compound; symmetry; functional; result
Ga₂Pd₄LaCa₂; C2/m; r²SCAN; worst-axis resistivity scaling figure of merit ρ0 × λ 28.1 ×10⁻¹⁶ Ω m²
In₂MgSe₄; R3̄m; r2SCAN+rVV10; "density of states effective mass for electrons 0.14 m₀; effective density of states for electrons at room temperature 1.3e+18 cm⁻³; E_CB2 − E_CB1 1.08 eV; hole effective mass 2.4 m₀; hole density-of-states effective mass 7.8 m₀; effective valence band density of states (300 K) 5.5e+20 cm⁻³"
C₅H₅BBrNO₂; P2₁/c; r2SCAN+rVV10; "conduction-band effective mass along b 1.9 m₀; electron effective mass along a direction 20° from [100] 2.1 m₀; electron effective mass at 20° from the normal to the ab plane 5.8 m₀"
La3SnS2; Immm; r2SCAN+rVV10; "450 nm reflectance 33 %; 550 nm reflectance 34 %; 633 nm reflectance 34 %; 650 nm reflectance 34 %"
C₅H₄BrCl₂CuN; C2/c; HSE; highest Cu on-site moment magnitude within atom-centered spheres 0.68 Bohr magnetons
Ag3PS3; P21/c; r²SCAN; "distance between the nearest phosphorus and sulfur atoms 2.13 Å; distance between the nearest silver and sulfur atoms 2.43 Å"
Zr₆MgO₁₂; R3̄; r²SCAN; "worst-axis resistivity scaling figure of merit ρ0 × λ 110 ×10⁻¹⁶ Ω m²; current spin polarisation P 75 %"
ordered ScMg₀.₅Zn₁.₅; P4/mmm; r²SCAN; Fermi-level density of states 0.53 per eV per atom
CuTiP₂; P4/nmm; r²SCAN; "color coordinate L* 79; CIELAB a* (+ red, − green) -1; colour coordinate b* 5; C* 5"
RhCoLaGe₂; I4̄m2; r²SCAN; volume 18 A^3/atom
cubic perovskite CdKF₃; -; r2SCAN shifted to the HSE06 gap; "direct absorption edge (α = 10 μm⁻¹) 7.34 eV; direct contribution to the absorption coefficient at 589 nm 0.00 per μm; ideal solar cell efficiency for a 0.5 μm thick absorber with direct absorption only 0.0 %"
In₆CdBr₈; R3̄; r2SCAN+rVV10; "EFG tensor eigenvalue Vzz for Cd 0.33 ×10²¹ V/m²; quadrupole asymmetry parameter for cadmium 0.00; EFG tensor eigenvalue Vzz for In -3.97 ×10²¹ V/m²; quadrupole asymmetry parameter for indium 0.48; absolute value of eQV_zz/h at the indium nucleus 74.2 MHz; highest ν_NQR(In) 12.1 MHz"